surface-fluorinated (-111)-oriented monoclinic HfO2 (fluorine areal density 18.3 nm⁻²), N atom (bonded to 3 H, and to Hf of the surface; donating an H bond to F) of intact adsorbed NH3, adsorbate coverage of 0.76 per nm² by PBEsol ΔSCF on r²SCAN+rVV10 geometries (remark: not checked against measurements; the surface is metastable, as it has a lower form; a bond of the surface opens) → ΔE_B(N 1s) relative to N bound to 3 H in NH3(g) 1.23 eV
chlorinated α-Al2O3(0001), with 5.1 terminal Cl and 5.1 bridging OH per nm², N atom (in C4H12NSi; bonded to 2 C and Si, and to Al of the surface) of the adsorbed product of the step O-H* + SiH2(NEt2)2 → O-SiH2(NEt2)* + HNEt2, coverage 0.73 per nm² by r²SCAN ΔSCF on r²SCAN+rVV10 geometries (remark: not checked against measurements; the product may have lower forms) → N 1s ΔE_B vs. gas-phase BDEAS N bonded to 2 C and Si 1.76 eV, initial-state part of the N 1s shift (relative to N bonded to 2 C and Si in gaseous SiH2(NEt2)2) 2.87 eV, final-state (screening) part of the N 1s shift (relative to N bonded to 2 C and Si in gaseous SiH2(NEt2)2) -1.11 eV
TiN(001)/amorphous ZrO2/TiN(001) with an excess of 5.2 O atoms nm⁻², N atom (bonded to 6 Ti at 2.07 to 2.15 Å; 3.0 Å from the defect's centre; 2.2 Å into the electrode from the electrode's other outer plane) at O on N's site (4.3 Å into the electrode from the electrode's outer plane) in a stack by PBEsol ΔSCF on r²SCAN geometries (remark: atoms' shifts narrowly missed their lab check; one small model of the interface) → E_B(N 1s, with defect) − E_B(N 1s, same atom without defect) 0.12 eV, N 1s core-level shift in the initial-state approximation, with respect to the same atom in the absence of the defect 0.09 eV, final-state component of the N 1s CLS vs. the same atom in the defect-free cell 0.03 eV
adsorbate-free W(110), N atom (bonded to 2 N, and to W of the surface) of intact adsorbed benzotriazole, adsorbate coverage of 0.88 per nm² by PBEsol ΔSCF on r²SCAN+rVV10 geometries (remark: not checked against measurements) → core-level N 1s binding-energy shift (relative to N bonded to 2 N in gaseous benzotriazole, after adding the adsorbate-free surface's work function) -1.99 eV
Al2O3-on-Al0.25Ga0.75N heterostructure with (0001) substrate orientation, N atom (bonded to 2 Ga at 1.87 to 1.98 Å and 2 Al at 1.92 to 1.94 Å; 3.3 Å from the defect's centre; 4.1 Å into the Al0.25Ga0.75N from the interface at the Ga face (0001) of Al0.25Ga0.75N) at an N vacancy (charge +3; 4.0 Å into the Al0.25Ga0.75N from the interface at the Ga face (0001) of Al0.25Ga0.75N) in a stack by PBEsol ΔSCF on HSE06 geometries (remark: atoms' shifts narrowly missed their lab check; one small model of the interface; the glass has partly ordered) → N 1s core-level shift relative to the mean binding energy inside defect-free Al0.25Ga0.75N 1.19 eV, initial-state term of the N 1s XPS chemical shift, measured from the mean peak position within the Al0.25Ga0.75N layer of the defect-free model 1.17 eV, total N 1s BE shift minus its initial-state part (ref. mean line inside defect-free Al0.25Ga0.75N) 0.02 eV
wurtzite AlN in P63mc, Hf on Al's site next to Hf on Al's site, charge -2, atom: N with 2 Al at 1.76 to 1.83 Å and 2 Hf at 2.10 Å, 2.1 Å from the defect by HSE06 ΔSCF on r²SCAN geometries (remark: such values missed their lab check) → N 1s core-electron binding energy shift (ΔCEBE) relative to the pristine lattice -2.36 eV
(0001)-oriented hexagonal La2O3 with a hydroxylated surface carrying 10.0 OH sites per nm², N atom (in C8H20N2OTa; bonded to C and Ta; accepting an H bond from O) of the adsorbed product of the step O-Ta(NtBu)(NEt2)2* + H2O → O-Ta(NtBu)(NEt2)(OH)* + HNEt2 (earlier: Ta(NtBu)(NEt2)3 binds at O-H and loses NEt2 as HNEt2), adsorbate coverage of 0.83 per nm² by PBEsol ΔSCF on r²SCAN+rVV10 geometries (remark: not checked against measurements; one of several forms of this termination; the surface is metastable, as it has a lower form; the product may have lower forms; a little less sure, as it converged slowly) → core-level N 1s binding-energy shift (relative to N bonded to C and Ta in gaseous Ta(NtBu)(NEt2)3) -1.72 eV
Al2SiO5-on-GaN heterostructure with (0001) substrate orientation, N atom (bonded to 1 Ge at 1.80 Å and 3 Ga at 2.00 to 2.08 Å; bonded to the added Ge; 1.5 Å into the GaN from the interface at the Ga face (0001) of GaN) at a Ga dangling bond (backed by three N) with Ge in place of the Ga (charge +2; 1.3 Å into the GaN from the interface at the Ga face (0001) of GaN) in a stack by PBEsol ΔSCF on HSE06 geometries (remark: atoms' shifts narrowly missed their lab check; one small model of the interface) → E_B(N 1s, with defect) − E_B(N 1s, same atom without defect) 1.73 eV, N 1s core-level shift in the initial-state approximation, with respect to the same atom in the absence of the defect 1.90 eV, final-state component of the N 1s CLS vs. the same atom in the defect-free cell -0.17 eV
clean Si(100)-p(2×2) surface with asymmetric dimers, N atom (in C12H29N3Ta; bonded to 2 C and Ta; one of 2 alike) of reacted Ta(NtBu)(NEt2)3 (split into C12H29N3Ta (on Si) and C4H10N (on Si)), adsorbate coverage of 0.42 per nm² by PBEsol ΔSCF on r²SCAN+rVV10 geometries (remark: not checked against measurements; other products may be lower) → core-level nitrogen 1s binding-energy shift relative to N bonded to 2 C and Ta in gaseous Ta(NtBu)(NEt2)3 0.73 eV
bare cubic TaN(100), distorted, N atom (bonded to 2 C and Hf, and to Ta of the surface; N-C 1.47 Å, N-Hf 2.12 Å, N-surface Ta 2.35 Å) of intact adsorbed Hf(NMe2)4, coverage 0.65 per nm² by RPBE ΔSCF on r²SCAN+rVV10 geometries (remark: not checked against measurements; the thin slab distorts; the surface is metastable, as it has a lower form; the slab is probably too thin, so it may be 0.4 eV off; the hole is probably overscreened in this small cell) → work-function-corrected N 1s BE shift (adsorbate-free surface Φ added) relative to N bonded to 2 C and Hf in gas-phase TDMAHf 0.15 eV
commensurately strained Al0.25Ga0.75N on (0001) GaN, N atom (bonded to 4 Ga at 1.95 to 2.08 Å; 3.0 Å from the defect's centre; 6.2 Å into the GaN from the interface at the N face (000-1) of GaN) at an N vacancy (charge -1; 6.2 Å into the GaN from the interface at the N face (000-1) of GaN) in a stack by r²SCAN ΔSCF on HSE06 geometries (remark: atoms' shifts narrowly missed their lab check; one small model of the interface; the alloy is an ordered stand-in) → E_B(N 1s, with defect) − E_B(N 1s, same atom without defect) -0.41 eV
GaN with Si3N4 films on its polar faces, N atom (bonded to 3 Si at 1.79 to 1.82 Å; 2.4 Å from the defect's centre; 5.0 Å into the amorphous Si3N4 from the interface at the Ga face (0001) of GaN) at an N vacancy (charge -1; 3.7 Å into the amorphous Si3N4 from the interface at the Ga face (0001) of GaN) in a stack by HSE06 ΔSCF (remark: atoms' shifts narrowly missed their lab check; one small model of the interface; includes a wider rearrangement of the stack; atoms move off their sites; a lower structure may be missing) → E_B(N 1s, with defect) − E_B(N 1s, same atom without defect) -0.33 eV
(0001) surface of β-Si3N4 with OH and NH coverages of 6.0 and 6.0 nm⁻², N atom (in C16H40N4Ta, which has no bond to the surface; bonded to 2 C and Ta; one of 2 alike) of reacted Ta(NtBu)(NEt2)3 (turned into C16H40N4Ta (with H from the slab, with no bond to the surface)), adsorbate coverage of 0.67 per nm² by PBEsol ΔSCF on r²SCAN+rVV10 geometries (remark: not checked against measurements; the surface is metastable, as it has a lower form; other products may be lower) → core-level nitrogen 1s binding-energy shift relative to N bonded to 2 C and Ta in gaseous Ta(NtBu)(NEt2)3 1.10 eV
adsorbate-free Ir(111), N atom (in C4H12N2Si; bonded to 2 C and Si) of reacted SiH2(NMe2)2 (split into C4H12N2Si (on Ir) and 2 × H (on Ir)), adsorbate coverage of 0.98 per nm² by RPBE ΔSCF on r²SCAN+rVV10 geometries (remark: not checked against measurements; other products may be lower) → core-level N 1s binding-energy shift (relative to N bonded to 2 C and Si in gaseous SiH2(NMe2)2, after adding the adsorbate-free surface's work function) -0.36 eV
clean Ge(100)-p(2×2) surface with asymmetric dimers, N atom (in C6H14N; bonded to 2 C, and to Ge of the surface) of the adsorbed product of the step SiH3(NiPr2) → SiH3* + NiPr2*, adsorbate coverage of 0.78 per nm² by r²SCAN ΔSCF on r²SCAN+rVV10 geometries (remark: not checked against measurements; the product may have lower forms) → chemical shift of the nitrogen 1s binding energy relative to nitrogen bound to 2 C and Si in SiH3(NiPr2) vapour -1.31 eV, initial-state component of the N 1s core-level binding energy shift, referenced to N bonded to 2 C and Si in isolated gas-phase SiH3(NiPr2) 0.95 eV, screening contribution to the N 1s CLS relative to gas-phase SiH3(NiPr2) (N bonded to 2 C and Si) -2.26 eV
bare C54-phase TiSi2(001), N atom (bonded to 2 C and Zr, and to Ti of the surface; one of 3 alike) of intact adsorbed ZrCp(NMe2)3, adsorbate coverage of 0.64 per nm² by RPBE ΔSCF on r²SCAN+rVV10 geometries (remark: not checked against measurements; the thin slab distorts; the surface is metastable, as it has a lower form; at best metastable, as a reacted form is lower) → core-level N 1s binding-energy shift (relative to N bonded to 2 C and Zr in gaseous ZrCp(NMe2)3, a mean over 3 such atoms, after adding the adsorbate-free surface's work function) -0.31 eV